When NaCl-type LaO is calculated with r²SCAN, the states at the Fermi level per eV per atom of its element (La 5d) is 0.73, the states at the Fermi level per eV per atom of its element (La 4f) is 0.23 and the states at the Fermi level per eV per atom of its element (O 2p) is 0.058.

We ran r²SCAN on BaIrGe2 (barium iridium germanide) in Cmcm, no. 63 and found that its states at the Fermi level per eV per atom of its element (Ba 5d) is 0.43, its states at the Fermi level per eV per atom of its element (Ir 5d) is 0.53, its states at the Fermi level per eV per atom of its element (Ge 4s) is 0.039 and its states at the Fermi level per eV per atom of its element (Ge 4p) is 0.44.